First-principles data

[GGA-PBEsol] Hf3TiPb2 in Fmm2: density = 12.63 g/cm³, mean distance to the nearest neighbour = 2.821 Å, lattice constant a = 5.715 Å, lattice constant b = 9.389 Å, lattice constant c = 9.782 Å, mean distance from the Pb site to its 10 nearest neighbours = 2.943 Å
[r²SCAN] Ta2BaNaO6 in P4/mmm: density = 7.879 g/cm³, mean distance to the nearest neighbour = 2.178 Å, lattice constant a = 5.685 Å, lattice constant c = 4.032 Å, mean distance from the Ta site to its 6 nearest neighbours = 2.012 Å
[r²SCAN] Na in Im-3m, -0.75% biaxial strain in the (111) plane (remark: doubtful: the k-mesh, or the interpolation on it, may be too coarse): density = 1.021 g/cm³, longest distance from Na to its first shell of neighbours = 3.683 Å, strain normal to the (111) plane = 0.648 %; vs experimental value: unstrained Na (Im-3m): density = 0.971 g/cm³ (at STP)
[r²SCAN] IrNaCs2Cl6 in Fm-3m, under uniaxial strain of -0.8% in the [110] direction: density = 4.216 g/cm³, mean distance to the nearest neighbour = 2.660 Å, shortest distance from Cs to its first shell of neighbours = 3.624 Å, longest distance from Cs to its first shell of neighbours = 3.661 Å, mean transverse strain = 0.212 %
[r2SCAN+D3(BJ)] Hf3STe5 in R3: density = 7.459 g/cm³, mean distance to the nearest neighbour = 2.724 Å, lattice constant a = 6.787 Å, lattice constant c = 20.18 Å, mean distance from Te to its 3 nearest neighbours = 2.884 Å
[GGA-PBEsol] K2AgOBr in P4/mmm: density = 3.885 g/cm³, mean distance to the nearest neighbour = 2.580 Å, lattice constant a = 5.459 Å, lattice constant c = 4.044 Å, mean distance from the Ag site to its 2 nearest neighbours = 2.022 Å
[GGA-PBEsol] Al4Ni5Si in P4/mmm: density = 6.175 g/cm³, mean distance to the nearest neighbour = 2.443 Å, lattice constant a = 2.851 Å, lattice constant c = 14.20 Å, mean distance from the Ni site to its first shell of neighbours = 2.548 Å
[r²SCAN] BiY2O2 in I4/mmm, under uniaxial strain of +4.5% in the [100] direction (remark: doubtful: the k-mesh, or the interpolation on it, may be too coarse): density = 6.802 g/cm³, shortest distance from Y to its first shell of neighbours = 2.201 Å, mean transverse strain = -1.558 %